Within HSE06, PtCo (100) [P4/nmm] (d_slab = 10.7 Å) (remark: doubtful: it includes the strain energy of another functional's geometry) is found to have an E_surf of 1.38 J m-2. CoRuCaSi2 (100) [I-4m2] (d_slab = 6.0 Å) was studied in WC (remark: doubtful: it includes the strain energy of another functional's geometry), where its E_surf equals 2.15 J m-2. Al2Cu2Co3 (11-20) [R3m] (d_slab = 5.2 Å) was studied in N12 (remark: doubtful: it includes the strain energy of another functional's geometry), where its E_surf equals 1.81 J m-2. Within HSE06, Co9MoTa2 (0001) [P-3m1] (d_slab = 6.2 Å) (remark: doubtful: it includes the strain energy of another functional's geometry) is found to have an E_surf of 1.29 J m-2. CuPt2 (001) [Pnma] (d_slab = 8.1 Å) was studied in r2SCAN, where its E_surf equals 1.82 J m-2. Ir5Ru (110) [P4/mmm] (d_slab = 3.8 Å) was studied in mBEEF (remark: doubtful: it includes the strain energy of another functional's geometry), where its E_surf equals 3.21 J m-2. Ga4InAs5 (010) [Cm] (d_slab = 6.1 Å) was studied in BEEF-vdW (remark: doubtful: it includes the strain energy of another functional's geometry), where its E_surf equals 0.59 J m-2. Ga2In2IrSr (001) [Pmma] (d_slab = 21.8 Å) was studied in r2SCAN, where its E_surf equals 0.85 J m-2. Within PET-MAD-S 1.6 (machine-learned potential), LaSrO4 (010) [Cm] (d_slab = 4.1 Å) is found to have an E_surf of 0.87 J m-2. In2NiCa (001) [Cmcm] (d_slab = 7.5 Å) was studied in HSEsol (remark: doubtful: it includes the strain energy of another functional's geometry), where its E_surf equals 1.26 J m-2. Within r2SCAN, SrPS4 (110) [P-1] (d_slab = 10.8 Å) is found to have an E_surf of 0.06 J m-2. ZnHgCdSe3 (010) [Cm] (d_slab = 4.2 Å) was studied in r2SCAN+SOC (remark: doubtful: it includes the strain energy of another functional's geometry), where its E_surf equals 0.25 J m-2. Zn3NiY (010) [P21/m] (d_slab = 4.0 Å) was studied in r2SCAN, where its E_surf equals 1.26 J m-2. Within vdW-DF-C09, Zn5CuAg4 (101) [P4/mmm] (d_slab = 11.5 Å) (remark: doubtful: it includes the strain energy of another functional's geometry) is found to have an E_surf of 1.80 J m-2. Within HSE06, the (11-20) surface of MgLaNi2Ga2 [P-3m1] (6.3 Å film) (remark: doubtful: it includes the strain energy of another functional's geometry) is found to have an E_surf of 1.29 J m-2. YSbS3 (010) [P21/m] (d_slab = 12.2 Å) was studied in r2SCAN, where its E_surf equals 0.49 J m-2.